Simulation summary

| Formula | Case | Functional | Remark | Result |
|---|---|---|---|---|
| the reaction Ru(EtCp)(dmpd)* → Ru(cyclo[C(CHCH3)CHCHCHCH])(dmpd)* + H* on Ru(0001) precovered with 3.8 NH per nm² | 1.59 nm² cell, dmpd: 2,4-dimethylpentadienyl | r2SCAN+rVV10//rev-vdW-DF2 | the same calculation in rev-vdW-DF2 missed its lab check on clean surfaces' barriers | ETS − EIS, with the adsorbed reactant as initial state 0.57 eV; change in apparent activation energy relative to the clean surface, both measured from the gas phase 0.95 eV |
| elementary step H2* → 2H* on Mo(110) in the presence of 7.1 CO* per nm² | supercell area of 1.12 nm² | rev-vdW-DF2 | this method missed its lab check on clean surfaces' barriers | ETS − EIS, with the adsorbed reactant as initial state 0.14 eV; Ea,rev (from separately adsorbed products) 0.99 eV; transition-state energy relative to the gas-phase reactant -0.08 eV; change in apparent activation energy relative to the clean surface, both measured from the gas phase 0.25 eV |
| reaction Ti(CH3)* → Ti* + CH3* on Al-terminated γ-TiAl(110) | - | RPBE//rev-vdW-DF2 | may include the slab's own magnetism | ETS − EIS, with the adsorbed reactant as initial state 0.85 eV |
| bromine loss from adsorbed SiHBr (SiHBr* → SiH* + Br*) on the Mo/Si-terminated (110) slab of tetragonal MoSi2 | - | RPBE//rev-vdW-DF2 | - | ETS − EIS, with the adsorbed reactant as initial state 0.42 eV |
| the reaction CH3NH* → CH3N* + H* on Si/Ti-terminated Ti5Si3(0001) | - | r2SCAN+rVV10//rev-vdW-DF2 | the same calculation in rev-vdW-DF2 missed its lab check; run without spin, with rev-vdW-DF2's change with spin added; the program warned about an electronic state | ETS − EIS, with the adsorbed reactant as initial state 0.38 eV |
| CH3CHO(ads) → CH3CO(ads) + H(ads) on the Ir(111) surface | - | rev-vdW-DF2 | this method missed its lab check; the saddle is mainly another motion than the bond's breaking | ETS − EIS, with the adsorbed reactant as initial state 0.14 eV; transition-state energy relative to the gas-phase reactant -0.78 eV |
| *COOH → *CO2 + *H on the Al/Co-terminated CoAl(110) facet | - | optB88-vdW//rev-vdW-DF2 | the same calculation in rev-vdW-DF2 missed its lab check | ETS − EIS, with the adsorbed reactant as initial state 1.04 eV |
| cyclo[CH2CHCHCHCHCH](ad) → C6H6(ad) + H(ad) on rhodium (211) | - | RPBE//rev-vdW-DF2 | - | ETS − EIS, with the adsorbed reactant as initial state 0.50 eV |
| the reaction SiH2N(CH3)2* → SiHN(CH3)2* + H* on Si-terminated PtSi(011) (axes b < a < c) | - | r2SCAN+rVV10//rev-vdW-DF2 | the same calculation in rev-vdW-DF2 missed its lab check | ETS − EIS, with the adsorbed reactant as initial state 1.01 eV |
| *SiH2I → *SiH2 + *I on the Co/Si-terminated CoSi(100) facet | - | optB88-vdW//rev-vdW-DF2 | the same calculation in rev-vdW-DF2 missed its lab check; the saddle has no imaginary mode on a rigid slab; the top lies below the separated reactants or products | ETS − EIS, with the adsorbed reactant as initial state 0.12 eV |